DFT results

crystal, space group, case, theory, result
CoFeNi, Imm2, using the FeCoPt cell parameters, GGA-PBEsol, average nearest-neighbor distance 2.570 Å; average distance from the Ni site to its 12 nearest neighbors 2.605 Å
COV2, R-3m, "-4.5% equibiaxial strain in (0001), other strain components zero", GGA-PBEsol, average nearest-neighbor distance 1.975 Å; minimum first-shell distance around O 2.122 Å; distance from O to its farthest first-shell neighbor 2.122 Å
β-trisilicon tetranitride, -, "+1.6% equibiaxial strain in (11-20), other strain components zero", GGA-PBEsol, average nearest-neighbor distance 1.751 Å; minimum first-shell distance around N 1.747 Å; distance from N to its farthest first-shell neighbor 1.764 Å
BiSbTe3, -, "nanosheet, in-plane εxx = εyy = +1%", GGA-PBEsol, average nearest-neighbor distance 3.048 Å; thickness d from the bottommost to the topmost atom 7.354 Å; minimum first-shell distance around Bi 3.044 Å; distance from Bi to its farthest first-shell neighbor 3.230 Å
AgNi, P3m1, using the AgCu cell parameters, GGA-PBEsol, average nearest-neighbor distance 2.558 Å; average distance from the Ni site to its 12 nearest neighbors 2.650 Å
Ge2PbSi, P3m1, using the SnSiGe2 cell parameters, GGA-PBEsol, average nearest-neighbor distance 2.470 Å; average distance from the Pb site to its 4 nearest neighbors 2.609 Å
Pt3SSe7Ti, Pm, "uniaxial [010] strain of +2.4%, laterally clamped", r²SCAN+D3(BJ), average nearest-neighbor distance 2.473 Å; minimum first-shell distance around Ti 2.325 Å; distance from Ti to its farthest first-shell neighbor 2.726 Å
Hf3Si4W, Pmm2, using the WTi3Si4 cell parameters, GGA-PBE, average nearest-neighbor distance 2.602 Å; average distance from the Hf site to its 12 nearest neighbors 2.789 Å